DFT results

amorphous SiO₂ bearing 4.1 silicon-bound CH₃ groups per square nanometer, Cl atom (bonded to Hf; Cl-Hf 2.32 Å; one of 2 alike) of intact adsorbed HfCl4, adsorbed at a surface density of 0.69 × 10¹⁴ per cm²; r²SCAN ΔSCF on r²SCAN+rVV10 geometries (remark: not checked against measurements; one small patch, and a learned potential made the glass; at best metastable, as a reacted form is lower); core-level Cl 2p3/2 binding-energy shift (relative to Cl bonded to Hf in gaseous HfCl4): -2.46 eV; initial-state part of the Cl 2p3/2 shift (relative to Cl bonded to Hf in gaseous HfCl4): -1.74 eV; final-state (screening) part of the Cl 2p3/2 shift (relative to Cl bonded to Hf in gaseous HfCl4): -0.72 eV
Ru(0001), with a quarter layer of O in hcp hollows (2×2), Cl atom (in Cl2Si; bonded to Si, and to Ru of the surface) of reacted SiHCl3 (split into Cl2Si (on O and Ru), H (on Ru) and Cl (on Ru)), coverage 0.99 per nm²; r²SCAN ΔSCF on r²SCAN+rVV10 geometries (remark: not checked against measurements; other products may be lower); core-level Cl 2p3/2 binding-energy shift (relative to Cl bonded to Si in gaseous SiHCl3, after adding the adsorbate-free surface's work function): -2.58 eV; initial-state part of the Cl 2p3/2 shift (relative to Cl bonded to Si in gaseous SiHCl3, after adding the adsorbate-free surface's work function): 0.35 eV; final-state (screening) part of the Cl 2p3/2 shift (relative to Cl bonded to Si in gaseous SiHCl3, after adding the adsorbate-free surface's work function): -2.93 eV
clean MgO(100) slab, Cl atom (bonded to Al) of intact adsorbed AlCl3, adsorbed at a surface density of 0.71 × 10¹⁴ per cm²; PBEsol ΔSCF on r²SCAN+rVV10 geometries (remark: not checked against measurements); core-level Cl 2p3/2 binding-energy shift (relative to Cl bonded to Al in gaseous AlCl3): -2.66 eV
bare CoSi2(111), ending in a Si-Co-Si trilayer, Cl atom (bonded to Ta, and to Si of the surface; one of 2 alike) of intact adsorbed TaCl5, coverage 0.91 per nm²; r²SCAN ΔSCF on r²SCAN+rVV10 geometries (remark: not checked against measurements; at best metastable, as a reacted form is lower); core-level Cl 2p3/2 binding-energy shift (relative to Cl bonded to Ta in gaseous TaCl5, 2.32 Å from its heavy neighbour, after adding the adsorbate-free surface's work function): -1.32 eV; initial-state part of the Cl 2p3/2 shift (relative to Cl bonded to Ta in gaseous TaCl5, 2.32 Å from its heavy neighbour, after adding the adsorbate-free surface's work function): 1.02 eV; final-state (screening) part of the Cl 2p3/2 shift (relative to Cl bonded to Ta in gaseous TaCl5, 2.32 Å from its heavy neighbour, after adding the adsorbate-free surface's work function): -2.34 eV
Si(100)-(2×1) with the dangling bond of every dimer atom saturated by one H, Cl atom (in Cl3In; bonded to In; one of 2 alike) of reacted InCl3 (inserted into a surface Si-Si bond), adsorbed at a surface density of 0.85 × 10¹⁴ per cm²; PBEsol ΔSCF on r²SCAN+rVV10 geometries (remark: not checked against measurements; other products may be lower); core-level Cl 2p3/2 binding-energy shift (relative to Cl bonded to In in gaseous InCl3): -3.22 eV
pristine Mo(110), Cl atom (bonded to 3 Mo of the surface; one of 2 alike) of the adsorbed product of the step MoO2Cl* → MoO2* + Cl* (earlier: MoO2Cl2 dissociates at its bond to Cl), adsorbed at a surface density of 0.89 × 10¹⁴ per cm²; RPBE ΔSCF on r²SCAN+rVV10 geometries (remark: not checked against measurements; the product may have lower forms); core-level Cl 2p3/2 binding-energy shift (relative to Cl bonded to Mo in gaseous MoO2Cl2, after adding the adsorbate-free surface's work function): -2.53 eV
pristine Co(0001), Cl atom (bonded to 3 Co of the surface; one of 3 alike) of reacted Si2Cl6 (split into Cl3Si2 (on Co) and 3 × Cl (on Co)), adsorbed at a surface density of 1.19 × 10¹⁴ per cm²; RPBE ΔSCF on r²SCAN+rVV10 geometries (remark: not checked against measurements; other products may be lower); core-level Cl 2p3/2 binding-energy shift (relative to Cl bonded to Si in gaseous Si2Cl6, after adding the adsorbate-free surface's work function): -3.03 eV
bare monoclinic-phase ZrO₂ (-111) substrate, Cl atom (bonded to Zr of the surface) of reacted Si2Cl6 (split into Cl4Si2 (on O and Zr) and 2 × Cl (on Zr)), adsorbed at a surface density of 0.75 × 10¹⁴ per cm²; r²SCAN ΔSCF on r²SCAN+rVV10 geometries (remark: not checked against measurements; other products may be lower); core-level Cl 2p3/2 binding-energy shift (relative to Cl bonded to Si in gaseous Si2Cl6): -3.45 eV; initial-state part of the Cl 2p3/2 shift (relative to Cl bonded to Si in gaseous Si2Cl6): -1.95 eV; final-state (screening) part of the Cl 2p3/2 shift (relative to Cl bonded to Si in gaseous Si2Cl6): -1.50 eV
(111) surface of iridium with 25% of its fcc hollows occupied by oxygen in a 2×2 superstructure, Cl atom (bonded to Si, and to Ir of the surface) of intact adsorbed SiCl4, adsorbed at a surface density of 0.98 × 10¹⁴ per cm²; r²SCAN ΔSCF on r²SCAN+rVV10 geometries (remark: not checked against measurements; at best metastable, as a reacted form is lower); core-level Cl 2p3/2 binding-energy shift (relative to Cl bonded to Si in gaseous SiCl4, after adding the adsorbate-free surface's work function): -1.21 eV; initial-state part of the Cl 2p3/2 shift (relative to Cl bonded to Si in gaseous SiCl4, after adding the adsorbate-free surface's work function): 1.17 eV; final-state (screening) part of the Cl 2p3/2 shift (relative to Cl bonded to Si in gaseous SiCl4, after adding the adsorbate-free surface's work function): -2.38 eV
hydroxyl-terminated wurtzite ZnO(0001) with bridging OH at a surface density of 5.6 nm⁻², Cl atom (bonded to Mo, and to Zn of the surface; Cl-Mo 2.48 Å, Cl-surface Zn 2.42 Å) of intact adsorbed MoO2Cl2, adsorbed at a surface density of 0.92 × 10¹⁴ per cm²; HSE06 ΔSCF on r²SCAN+rVV10 geometries (remark: not checked against measurements; the slab has an unscreened polarization field; partly dissociated, with a bond stretched by over 18%; a bond of the surface opens); core-level Cl 2p3/2 binding-energy shift (relative to Cl bonded to Mo in gaseous MoO2Cl2): -4.09 eV
clean, distorted cubic TaN(100) surface, Cl atom (bonded to Ta of the surface; Cl-surface Ta 2.35 Å) of reacted Cl2 (split into 2 × Cl (on Ta)), adsorbed at a surface density of 0.65 × 10¹⁴ per cm²; PBEsol ΔSCF on r²SCAN+rVV10 geometries (remark: not checked against measurements; the thin slab distorts; the surface is metastable, as it has a lower form; the slab is probably too thin, so it may be 0.4 eV off; other products may be lower); core-level Cl 2p3/2 binding-energy shift (relative to Cl bonded to Cl in gaseous Cl2, after adding the adsorbate-free surface's work function): -5.43 eV
bare amorphous InGaZnO4, Cl atom (bonded to Cl, and to O of the surface) of intact adsorbed Cl2, coverage 0.86 per nm²; r²SCAN ΔSCF on r²SCAN+rVV10 geometries (remark: not checked against measurements; one small patch, and a learned potential made the glass; partly dissociated, with a bond stretched by over 18%; at best metastable, as a reacted form is lower; less sure, as electrons probably drifted into a level that the hole pulls down); core-level Cl 2p3/2 binding-energy shift (relative to Cl bonded to Cl in gaseous Cl2): -1.66 eV; final-state (screening) part of the Cl 2p3/2 shift (relative to Cl bonded to Cl in gaseous Cl2): -2.47 eV
bare Cu(111), Cl atom (bonded to Al) of intact adsorbed AlCl, coverage 1.14 per nm²; PBEsol ΔSCF on r²SCAN+rVV10 geometries (remark: not checked against measurements); core-level Cl 2p3/2 binding-energy shift (relative to Cl bonded to Al in gaseous aluminium monochloride, after adding the adsorbate-free surface's work function): -1.50 eV
bare Al(111), Cl atom (bonded to Al of the surface; Cl-surface Al 2.09 Å) of the adsorbed product of the step MoO2Cl* → MoO2* + Cl* (earlier: MoO2Cl2 dissociates at its bond to Cl), coverage 0.91 per nm²; RPBE ΔSCF on r²SCAN+rVV10 geometries (remark: not checked against measurements; the product may have lower forms); core-level Cl 2p3/2 binding-energy shift (relative to Cl bonded to Mo in gaseous MoO2Cl2, after adding the adsorbate-free surface's work function): -3.23 eV
NH₂/NH-terminated β-Si₃N₄(0001) with 6.0 NH₂ nm⁻² and 6.0 NH nm⁻², Cl atom (in Cl3Si; bonded to Si; one of 3 alike) of the adsorbed product of the step N-H* + SiCl4 → N-SiCl3* + HCl, adsorbed at a surface density of 0.67 × 10¹⁴ per cm²; PBEsol ΔSCF on r²SCAN+rVV10 geometries (remark: not checked against measurements; the product may have lower forms); core-level Cl 2p3/2 binding-energy shift (relative to Cl bonded to Si in gaseous SiCl4): -2.17 eV
hydroxylated α-Al2O3(0001), with 15.3 bridging OH per nm², Cl atom (no bond to the surface; accepting 3 H bonds from O) of reacted HCl (split into Cl (with no bond to the surface) and H (on O)), coverage 0.73 per nm²; r²SCAN ΔSCF on r²SCAN+rVV10 geometries (remark: not checked against measurements; other products may be lower); core-level Cl 2p3/2 binding-energy shift (relative to Cl bonded to H in gaseous HCl): -5.55 eV; initial-state part of the Cl 2p3/2 shift (relative to Cl bonded to H in gaseous HCl): -3.45 eV; final-state (screening) part of the Cl 2p3/2 shift (relative to Cl bonded to H in gaseous HCl): -2.10 eV